- monoclinic W2Nb2C3 [C2/m]: DFT (r2SCAN) E_f -0.28 eV per atom
- GeSe2 [P41212]: PBEsol+D3(BJ) reciprocal of the direction-averaged inverse hole effective mass 0.654 mₑ
- Ti8Co7Ir [I4/mmm], at 12 GPa: PBEsol+DMFT largest local d moment surviving at long times in the paramagnet 0.613 μ_B, maximum instantaneous local moment of a d shell 1.617 μ_B, quasiparticle mass enhancement 1.627
- monoclinic FeTi2Si2 [C2/m], ε_biax = -3% in the (001) plane, all other strains zero: DFT (LDA) calculated band-gap energy 0.00 eV
- trigonal Nb3SnS5Se3 [P3m1], under an applied pressure of 0.5 GPa: GFN1-xTB (tight binding) (remark: doubtful: it relaxed to a cell whose proportions differ from the given one's by over 8%) volume per atom 16.9 Å³/atom
- orthorhombic V6MnCo [Cmmm], chemically ordered, P4/mmm: DFT (PBEsol) calculated band-gap energy 0.00 eV
- trigonal CrW3C2N2 [P3m1]: hybrid DFT (HSE06) elastic stiffness coefficient c33 900.7 GPa, elastic stiffness coefficient c44 298.1 GPa, VRH Poisson's ratio 0.215, longitudinal sound velocity v_l (polycrystalline) 7.472 km s⁻¹, polycrystalline shear wave velocity 4.504 km s⁻¹, Θ_D (elastic) 698.0 K
- PtAu4Cu3 [Pmmm]: DFT (r2SCAN) E_f -0.04 eV per atom